With PBE, we obtain for Cs2NiO2 [I4/mmm] a largest spin moment on one atom of 1.249 μB. With PBEsol, we obtain for orthorhombic perovskite TiBaO3 (uniaxial [010] strain of +2%) a mean electron mass of 0.77 m_e. Experiment gives unstrained TiBaO3 (phase not stated) an electron mass of 10 m_e (smallest effective mass, slightly oxygen-deficient). With PBEsol, we obtain for Al3Ni3Zr2Y [Ima2] (remark: doubtful: it includes the strain energy of another functional's geometry) an energy of formation of -0.64 eV/atom. Calculations on hexagonal close-packed Tm ((0001)-plane biaxial strain: -3%) with PBE yield a net moment of 1.15 μB/atom. Experiment gives unstrained Tm (P63/mmc) a saturation moment per atom of 7.14 μB (extrapolated to 0 K).